{"formula": "reaction MoCp(CO)* → Mo(Cp)* + CO* on Mo(110)", "xc": "r2SCAN+rVV10//rev-vdW-DF2", "remark": "this method puts whole depositions too far uphill; close to its periodic image, so may depend on the cell's size", "reaction energy (each species adsorbed separately) [eV]": 0.62}
{"formula": "mono-Cl-terminated Si(100)-(2×1) (one Cl bonded to each dimer atom)", "case": "etch step (*O)2(*SiCl)SiCl + HCl(g) → (*O)2SiCl2 + *SiHCl (HCl breaking the Si-Si dimer bond; O inserted in two of its back bonds), 1.18 nm^2 surface supercell", "xc": "ωB97M-V//r2SCAN+rVV10 with a CCSD(T) cluster correction", "remark": "not checked against measurements", "adsorption energy before reaction (negative if bound) [eV]": -0.13, "reaction energy (from the separated reactants to the product) [eV]": -0.86}
{"formula": "m-hafnium oxide", "case": "S_O, 3-fold Hf-coordinated O site, mean distance 2.08 Å, total magnetic moment 0 μB for q = +8 and 1 μB for q = +7", "xc": "DFT (r2SCAN)", "remark": "it has rearranged away from the named sites; the same atoms are lower as another defect; one charge is never the lowest (negative U); an unsure charge correction; the carrier changes its orbital on the way; one vibration describes it poorly; the host also self-traps holes; such barriers missed their lab check, and real ones can be far lower", "classical capture barrier from the configuration-coordinate curves (hole capture at charge +7) [eV]": 0.86}
{"formula": "the reaction Rh(C2H4)2(acac)* → Rh(C2H4)(acac)* + C2H4* on Rh(111)", "case": "acac: acetylacetonate", "xc": "optB88-vdW//rev-vdW-DF2", "remark": "the same calculation in rev-vdW-DF2 missed its lab check; it probably has a faster way to split; DFT didn't follow the whole path", "activation barrier from the adsorbed reactant [eV]": 0.43, "energy of the transition state relative to the gas-phase reactant [eV]": -2.06}
{"formula": "atomic N adsorbed on TiN(111), with a full layer of O in the places of the next N", "case": "coverage 1.08 per nm²", "xc": "rev-vdW-DF2", "remark": "not checked against measurements; an idealized termination; a bond of the surface opens", "adsorption energy (negative if bound) [eV]": -2.35, "adsorption energy (against half a free N2 molecule) [eV]": 2.81}
{"formula": "OH-covered amorphous SiO2 (4.1 nm⁻²)", "case": "etch step (*O)2SiF2 + HF(g) + HF(g) → (*O)SiF3 + *OH + HF(g) (HF breaking the Si-O back bond, with a second HF as the proton's relay; once the site has reacted with 1 HF), one Si at the site coordinated before the step to F at 1.57 and 1.58 Å and O at 1.59 and 1.61 Å, 1.45 nm² simulation cell", "xc": "rev-vdW-DF2//r2SCAN+rVV10", "remark": "not checked against measurements; one patch of a glass that a learned potential made; one site of one small amorphous model; the surface is metastable, as it has a lower form", "co-adsorption energy of both molecules before reaction (negative if bound) [eV]": -1.21, "reaction energy (from the separated reactants to the separated products) [eV]": -0.62, "reaction energy (from the separated reactants to the adsorbed products, before desorption) [eV]": -1.14, "desorption energy of the gaseous product [eV]": 0.52}
{"formula": "gaseous GaMeBr⁻", "case": "anion of: bromo(methyl)gallium", "xc": "ωB97M-V//ωB97X-D3(BJ)", "ground-state spin multiplicity": 1}
{"formula": "aqueous [TiO(C4H6O6)(H2O)4]²⁺", "case": "distorted octahedral, singlet, ligand bound by 1 carboxyl O, protonated at alcohol O ×2 and carboxyl O ×2; ligand, in any protonation state: L-tartrate", "xc": "B3LYP-D4/C-PCM with no outer waters", "O-H bond length of the most positive H [Å]": 0.973, "zero-point energy [kJ/mol]": 576.4, "coordination number of Ti": 6}